crystal; system; method; result
initial complex formed between Hf(NH2)I3 and NH3 in the gas phase before protolytic cleavage to Hf(NH2)2I2 and HI; singlet; ωB97X-D3(BJ); "d(H–I) for the bond formed by the reaction 3.31 Å; bond order (Mayer) of the H–I bond formed on going from reactants to products 0.00"
saddle point for the gas-phase SiH2I2 + CH3CH(CH3)OH → SiH2IOCH(CH3)2 + HI protonolysis reaction; singlet path; ωB97X-D3(BJ); "length of the developing hydrogen–iodine bond 2.19 Å; MBO of the forming H–I bond 0.29"
initial complex formed between TaI5 and CH3SH in the gas phase before protolytic cleavage to Ta(CH3S)I4 and HI; singlet; ωB97X-D3(BJ); "d(H–I) for the bond formed by the reaction 3.07 Å; bond order (Mayer) of the H–I bond formed on going from reactants to products 0.00"
initial complex formed between HfI4 and H2O2 in the gas phase before protolytic cleavage to Hf(OOH)I3 and HI; singlet; ωB97X-D3(BJ); "d(H–I) for the bond formed by the reaction 2.59 Å; bond order (Mayer) of the H–I bond formed on going from reactants to products 0.09"
saddle point for the gas-phase SiH2I2 + CH3C(O)OH → SiH2IOC(CH3)(O) + HI protonolysis reaction; singlet path; ωB97X-D3(BJ); "length of the developing hydrogen–iodine bond 2.37 Å; MBO of the forming H–I bond 0.20"
the transition state of the gas-phase protolysis SiH2I2 + CH3CH2OH → SiH2IOCH2CH3 + HI; singlet path; ωB97X-D3(BJ); "length of the developing hydrogen–iodine bond 2.18 Å; MBO of the forming H–I bond 0.30"